rev-vdW-DF2//r2SCAN+rVV10 predicts that the etch step (*Br)(*OH)GaBr2 → the surface without it + GaBr3(g) (GaBr3 leaving; once the site has reacted with 3 HBr) on bare surface of noncrystalline InGaZnO4 (fourfold-coordinated Ga, initially 1.93 Å from O and 2.28/2.28/2.39 Å from its Br neighbors, 1.93 Å bond dissociates, 1.16 nm² simulation cell) (remark: not checked against measurements; one patch of a glass that a learned potential made) has an energy change on reaction to the separated products of 1.97 eV and an E_des of the gaseous product of 1.89 eV.

r2SCAN gives an O atom (bonded to 3 Ga; 3.12 Å from the defect) at an O vacancy with one H 2.8 Å away (charge -1; as H on metal; the missing O was bonded to 2 Ga and 1 Zn; the metals nearest to the vacant site are Ga at 1.5 Å, Ga at 1.5 Å, Zn at 2.6 Å, Ga at 3.5 Å and Zn at 3.5 Å) in amorphous Ga-Zn oxide (Ga:Zn = 2:1) (remark: such values missed their lab check; a learned potential made the glass; metals trap two of the electrons) a nuclear quadrupole coupling constant C_Q of ¹⁷O of 6.09 MHz and a quadrupolar asymmetry parameter η_Q of 0.34.

HSE06 gives a substitutional oxygen impurity at the arsenic site in zinc-blende GaAs (total magnetic moment 1 μB for q = 0 and 0 μB for q = -1) (remark: one charge is never the lowest (negative U); one vibration describes it poorly; from an extrapolated curve; such barriers missed their lab check, and real ones can be far lower) a nonradiative electron capture barrier in the Marcus approximation, charge state 0 before capture of 0.02 eV, a classical barrier for hole capture at charge state -1 (configuration-coordinate diagram) of 0.00 eV and a Marcus barrier height for hole trapping at the defect with charge -1 of 0.01 eV.

RPBE on rescaled r2SCAN geometries predicts that a freestanding 0.91 nm thick membrane with (010) surface orientation, made of orthorhombic TiSi in Pnma (5-monolayer film, J ∥ [100], 300 K) (remark: not checked against measurements; very sensitive to the Fermi level) has a width-normalized ballistic conductance of 1.48 G₀/nm, a Sharvin conductance per unit area of 0.125 ×10¹⁵ S/m², a bulk-normalized ballistic conductance per area of 0.515 and a σ/σ_bulk (same constant τ) of 0.236.